an intermediate of the gas-phase silylation RhCl(CO)2 + SiH4 → Rh(SiH3)(CO)2 + HCl (singlet, whose only reacting bonds are the old Rh-Cl and the new Rh-Si, off the path) was studied in ωB97X-D3(BJ), where its relative entropy at 298 K and 1 bar (vs. separated reactants) equals -140.5 J/(mol K), its d(Rh–H) of the additional bond between the reactants equals 1.57 Å, its Mayer bond order (MBO) of the additional Rh–H bond linking the reactants equals 0.73 and its Hirshfeld charge of the first reactant fragment equals 0.07 e. the pre-reaction complex of the gas-phase ligand exchange PtF6 + AlH(CH3)2 → PtHF5 + Al(CH3)2F (triplet spin state) was studied in ωB97X-D3(BJ), where its relative entropy at 298 K and 1 bar (vs. separated reactants) equals -132.2 J/(mol K), its d(F–Al) of the additional bond between the reactants equals 1.82 Å, its Mayer bond order (MBO) of the additional F–Al bond linking the reactants equals 0.67, its Hirshfeld charge of the first reactant fragment equals -0.60 e and its net unpaired spin population on the atoms from the first reactant equals 0.04. the reactant complex of the gas-phase oxidative addition Ni(PF3)3 + Si2H6 → Ni(SiH3)2(PF3)3 (singlet) was studied in ωB97X-D3(BJ), where its relative entropy at 298 K and 1 bar (vs. separated reactants) equals -169.7 J/(mol K), its d(Ni–H) of the additional bond between the reactants equals 1.58 Å, its Mayer bond order (MBO) of the additional Ni–H bond linking the reactants equals 0.36 and its Hirshfeld charge of the first reactant fragment equals -0.01 e. Within ωB97X-D3(BJ), the reactant complex of the gas-phase reaction SiCl3(CH2CH2CH3) + HOSiH2OSiH2OH → SiCl2(CH2CH2CH3)(OSiH2OSiH2OH) + HCl (singlet; path: proton relay through the neighboring OH; second reactant: a molecular model of a pair of neighbouring silanols; surface modeled: silica) is found to have a relative entropy at 298 K and 1 bar (vs. separated reactants) of -175.8 J/(mol K) and a Hirshfeld charge of the first reactant fragment of 0.07 e. Within ωB97X-D3(BJ), the product complex of the gas-phase protolysis Mo(CH2CHCH2)Cp(CO)2 + CH3OH → Mo(CH3O)Cp(CO)2 + CH3CHCH2 (singlet spin state) is found to have a relative entropy at 298 K and 1 bar (vs. separated reactants) of -163.2 J/(mol K) and a Hirshfeld charge of the first reactant fragment of 0.27 e. Within ωB97X-D3(BJ), the product complex of the gas-phase protolysis Pt(MeCp)(CH3)3 + HCOOH → Pt(HCOO)(CH3)3 + MeCpH (singlet; MeCpH: 1-methylcyclopentadiene) is found to have a relative entropy at 298 K and 1 bar (vs. separated reactants) of -186.1 J/(mol K) and a Hirshfeld charge of the first reactant fragment of 0.33 e. Within ωB97X-D3(BJ), the product complex (PC) for the silylation TaI5(g) + Si2H6(g) → Ta(SiH3)I4(g) + SiH3I(g) (singlet spin state) is found to have a relative entropy at 298 K and 1 bar (vs. separated reactants) of -150.8 J/(mol K), a d(Ta–H) of the additional bond between the reactants of 2.03 Å, a Mayer bond order (MBO) of the additional Ta–H bond linking the reactants of 0.38, a d(I–Si) of the additional bond between the reactants of 3.05 Å, a Mayer bond order (MBO) of the additional I–Si bond linking the reactants of 0.25 and a Hirshfeld charge of the first reactant fragment of -0.01 e. Within ωB97X-D3(BJ), the reactant complex of the gas-phase abstraction Al(CH3)2Cl + CH3 → Al(CH3)2 + CH3Cl (doublet) is found to have a relative entropy at 298 K and 1 bar (vs. separated reactants) of -125.5 J/(mol K), a d(Al–C) of the additional bond between the reactants of 2.44 Å, a Mayer bond order (MBO) of the additional Al–C bond linking the reactants of 0.39, a Hirshfeld charge of the first reactant fragment of -0.17 e and a net unpaired spin population on the atoms from the first reactant of 0.20. Within ωB97X-D3(BJ), an intermediate of the gas-phase ligand exchange HfI4 + AlCl3 → HfClI3 + AlCl2I (singlet, with both the old and the new bonds) is found to have a relative entropy at 298 K and 1 bar (vs. separated reactants) of -171.2 J/(mol K), a d(Hf–Cl) of the additional bond between the reactants of 2.70 Å, a Mayer bond order (MBO) of the additional Hf–Cl bond linking the reactants of 0.42 and a Hirshfeld charge of the first reactant fragment of -0.03 e. Within ωB97X-D3(BJ), the reactant complex of the gas-phase ligand exchange Pt(acac)2 + AlH(CH3)2 → PtH(acac) + Al(acac)(CH3)2 (singlet; acac: acetylacetonate) is found to have a relative entropy at 298 K and 1 bar (vs. separated reactants) of -174.9 J/(mol K) and a Hirshfeld charge of the first reactant fragment of 0.36 e. the Si(OCH3)3(CH2CH2CH3)···C6H5OH reactant complex on the gas-phase pathway to Si(OCH3)2(OC6H5)(CH2CH2CH3) + CH3OH (singlet; second reactant: a molecular model of a phenolic hydroxyl; surface modeled: an oxidised carbon mask, or a resist) was studied in ωB97X-D3(BJ), where its relative entropy at 298 K and 1 bar (vs. separated reactants) equals -174.4 J/(mol K) and its Hirshfeld charge of the first reactant fragment equals 0.05 e. the reactant complex of the gas-phase reaction Al(CH3CH(CH3)O)(CH3)2 + HOSiH2OSiH2OH → Al(OSiH2OSiH2OH)(CH3CH(CH3)O)(CH3) + CH4 (singlet; path: direct proton transfer from the second OH; second reactant: a molecular model of a pair of neighbouring silanols; surface modeled: silica) was studied in ωB97X-D3(BJ), where its relative entropy at 298 K and 1 bar (vs. separated reactants) equals -220.2 J/(mol K), its d(O–Si) of the additional bond between the reactants equals 1.92 Å, its Mayer bond order (MBO) of the additional O–Si bond linking the reactants equals 0.53 and its Hirshfeld charge of the first reactant fragment equals 0.02 e. the reactant complex of the gas-phase reaction Hf(CH3O)3Cp + SiH3NHSiH3 → Hf(N(SiH3)2)(CH3O)3 + CpH (singlet; second reactant: a molecular model of an imide bridge; surface modeled: silicon nitride) was studied in ωB97X-D3(BJ), where its relative entropy at 298 K and 1 bar (vs. separated reactants) equals -236.3 J/(mol K), its d(O–Si) of the additional bond between the reactants equals 2.00 Å, its Mayer bond order (MBO) of the additional O–Si bond linking the reactants equals 0.45 and its Hirshfeld charge of the first reactant fragment equals 0.10 e. the product complex of the gas-phase reaction Ru(EtCp)(dmpd) + Si(NH2)4 → Ru(NHSi(NH2)3)(EtCp) + Hdmpd (singlet; second reactant: a molecular model of an amino group; surface modeled: silicon nitride; Hdmpd: 2,4-dimethyl-1,3-pentadiene, dmpd: 2,4-dimethylpentadienyl) was studied in ωB97X-D3(BJ), where its relative entropy at 298 K and 1 bar (vs. separated reactants) equals -181.0 J/(mol K) and its Hirshfeld charge of the first reactant fragment equals 0.29 e. the reactant complex of the gas-phase reaction HfCpCl3 + Si(OH)(CH3)(OSiH3)2 → Hf(OSi(CH3)(OSiH3)2)Cl3 + CpH (singlet; second reactant: a molecular model of a silanol beside a methyl; surface modeled: a low-k organosilicate) was studied in ωB97X-D3(BJ), where its relative entropy at 298 K and 1 bar (vs. separated reactants) equals -228.4 J/(mol K) and its Hirshfeld charge of the first reactant fragment equals -0.07 e. Within ωB97X-D3(BJ), the reactant complex for WCl5 + SiH3NHSiH3 → W(N(SiH3)2)Cl4 + HCl in the gas phase (doublet; second reactant: a molecular model of an imide bridge; surface modeled: silicon nitride) is found to have a relative entropy at 298 K and 1 bar (vs. separated reactants) of -197.1 J/(mol K), a Hirshfeld charge of the first reactant fragment of -0.12 e and a net unpaired spin population on the atoms from the first reactant of 0.97. the product complex of the gas-phase reaction Al(CH3)3 + SiH(NH2)3 → AlH(CH3)2 + Si(CH3)(NH2)3 (singlet; second reactant: a molecular model of a hydride on nitride; surface modeled: silicon nitride) was studied in ωB97X-D3(BJ), where its relative entropy at 298 K and 1 bar (vs. separated reactants) equals -180.7 J/(mol K), its d(Al–N) of the additional bond between the reactants equals 2.05 Å, its Mayer bond order (MBO) of the additional Al–N bond linking the reactants equals 0.52 and its Hirshfeld charge of the first reactant fragment equals -0.16 e. the TaI5···HCOOH precursor complex on the gas-phase protolysis pathway to Ta(HCOO)I4 + HI (singlet spin state) was studied in ωB97X-D3(BJ), where its relative entropy at 298 K and 1 bar (vs. separated reactants) equals -159.8 J/(mol K) and its Hirshfeld charge of the first reactant fragment equals -0.18 e. the reactant complex of the gas-phase reaction Hf(N(CH3)2)3Cp + C6H5OH → Hf(OC6H5)(N(CH3)2)2Cp + HN(CH3)2 (singlet; second reactant: a molecular model of a phenolic hydroxyl; surface modeled: an oxidised carbon mask, or a resist) was studied in ωB97X-D3(BJ), where its relative entropy at 298 K and 1 bar (vs. separated reactants) equals -197.2 J/(mol K) and its Hirshfeld charge of the first reactant fragment equals 0.06 e. Within ωB97X-D3(BJ), the reactant complex of the gas-phase reaction Ru(tmm)(CO)2 + HOSiH2OSiH2OH → RuH(OSiH2OSiH2OH)(tmm)(CO)2 (singlet; second reactant: a molecular model of a pair of neighbouring silanols; surface modeled: silica; tmm: trimethylenemethane) is found to have a relative entropy at 298 K and 1 bar (vs. separated reactants) of -198.0 J/(mol K), a d(Ru–Si) of the additional bond between the reactants of 2.43 Å, a Mayer bond order (MBO) of the additional Ru–Si bond linking the reactants of 0.63, a d(Ru–H) of the additional bond between the reactants of 1.64 Å, a Mayer bond order (MBO) of the additional Ru–H bond linking the reactants of 0.50 and a d(C–Si) of the additional bond between the reactants of 2.86 Å. an intermediate of the gas-phase ligand exchange Ru(EtCp)(dmpd) + AlH3 → RuH(EtCp) + AlH2(dmpd) (singlet, with both the old and the new bonds; dmpd: 2,4-dimethylpentadienyl) was studied in ωB97X-D3(BJ), where its relative entropy at 298 K and 1 bar (vs. separated reactants) equals -165.9 J/(mol K), its d(Ru–Al) of the additional bond between the reactants equals 2.41 Å, its Mayer bond order (MBO) of the additional Ru–Al bond linking the reactants equals 0.54, its d(Ru–H) of the additional bond between the reactants equals 1.65 Å, its Mayer bond order (MBO) of the additional Ru–H bond linking the reactants equals 0.48 and its Hirshfeld charge of the first reactant fragment equals -0.01 e. Within ωB97X-D3(BJ), the reactant-side complex in the vapor-phase HfI4 + Si(O)(OSiH3)2 reaction producing Hf(OSiI(OSiH3)2)I3 (singlet; second reactant: a molecular model of a silanone, which is an Si=O; surface modeled: silica) is found to have a relative entropy at 298 K and 1 bar (vs. separated reactants) of -206.4 J/(mol K), a d(Hf–Si) of the additional bond between the reactants of 3.51 Å, a Mayer bond order (MBO) of the additional Hf–Si bond linking the reactants of 0.13, a d(Hf–H) of the additional bond between the reactants of 2.20 Å, a Mayer bond order (MBO) of the additional Hf–H bond linking the reactants of 0.21 and a d(Hf–O) of the additional bond between the reactants of 2.16 Å. a reaction intermediate of NbBr5 + AlCl3 → NbBr4Cl + AlBrCl2 (ligand exchange, gas phase) (singlet, with both the reactant and the product bonds) was studied in ωB97X-D3(BJ), where its relative entropy at 298 K and 1 bar (vs. separated reactants) equals -168.4 J/(mol K) and its Hirshfeld charge of the first reactant fragment equals 0.19 e. Within ωB97X-D3(BJ), the ScCl3···CH3CH(CH3)OH reactant complex on the gas-phase protonolysis pathway to Sc(CH3CH(CH3)O)Cl2 + HCl (singlet spin state) is found to have a relative entropy at 298 K and 1 bar (vs. separated reactants) of -163.4 J/(mol K) and a Hirshfeld charge of the first reactant fragment of -0.34 e.